{"compound": "Mg5Se3", "space_group": "P3", "method": "r²SCAN+rVV10", "magnetic moment per atom [μ_B/atom]": 0.00}
{"compound": "Cu3PdSbSe5", "space_group": "P21", "method": "r²SCAN+rVV10", "magnetic moment per atom [μ_B/atom]": 0.00}